Computed values

- bare, distorted (100) surface of cubic TaN, Cl atom (bonded to Mo, and to Ta of the surface; Cl-Mo 2.44 Å, Cl-surface Ta 2.41 Å; one of 2 alike) of intact adsorbed MoCl5, coverage 0.65 × 10¹⁴ cm⁻²: r2SCAN on r2SCAN+rVV10 geometries (remark: the thin slab distorts; the surface is metastable, as it has a lower form; may be in another magnetic state) Bader atomic charge q(Cl) in the electronic ground state -0.56 e, Bader charge of Cl with the core hole (hole charge included) -0.03 e, adsorbate's uptake of Bader electrons in response to core ionisation (overstates the charge transfer) 0.66